Computed values

c-Si, substitutional Pt next to a F interstitial, charge 0, spin 1/2, about Cs symmetry, nucleus: Si with 4 Si at 2.34 to 2.37 Å, 4.02 Å from the atom with the most spin, mean of 2 alike
functional: r2SCAN on HSE06 geometries
remark: sensitive to the k-mesh; the isotropic part lacks core polarization
²⁹Si isotropic hf coupling (A_xx + A_yy + A_zz)/3: -17.6 MHz
²⁹Si anisotropic hyperfine parameter b (with A∥ = a + 2b): -3.27 MHz

aqueous process yielding the trigonal-bipyramidal anion [Hf(OH)5]⁻ from the octahedral anion [Hf(OH)5(H2O)]⁻ (singlet reactant and product), balancing H2O in the liquid state
functional: LC-ωPBE-D3(BJ)/SMD//B3LYP-D4 with no outer waters
remark: not checked against measurements
standard ΔG at 25 °C: 2.4 kJ/mol

cubic diamond (C), substitutional Pt
functional: HSE06 hybrid DFT
remark: a charge may not be stable
lowest value of q among the stable charge states: -2 e

Au_n (n = 4) on O-precovered Ru(0001) (¼ ML O in hcp hollows, 2×2 periodicity), lowest in energy among the heaped or upright isomers
functional: r2SCAN+rVV10
remark: the slab's magnetism may be an artefact
minimum Au-Au interatomic distance in the cluster: 2.67 angstrom
distance to the nearest surface Ru atom: 2.67 angstrom
Bader net charge on the supported cluster (positive = electron-deficient): -0.47 e
net spin magnetization of the cluster by Hirshfeld partitioning: 0.0 Bohr magnetons
metal–support adhesion energy of the whole cluster, with the free cluster held in its adsorbed shape (positive if bound): 7.75 eV